Calculated properties

| formula | space group | case | method | result |
|---|---|---|---|---|
| HfZrS3Te | P3m1 | - | rev-vdW-DF2 | density of states within about 0.2 eV of the Fermi level 0.246 states/eV per atom |
| CaYIr2Ga | Imm2 | +3% shear strain between [001] and [100] | OFR2 | density of states within about 0.2 eV of the Fermi level 0.536 states/eV per atom; energy relative to the unstrained cell 1.655 meV/atom; shear stress 1.431 GPa |
| tetragonal Ta2VMo3 | P4/mmm | same cell size and shape as Ta2NbMo3 | hybrid DFT (HSE06) | density of states within about 0.2 eV of the Fermi level 0.696 states/eV per atom |
| rhombohedral tungsten diboride | R-3m | - | hybrid DFT (HSE06) | density of states within about 0.2 eV of the Fermi level 0.252 states/eV per atom |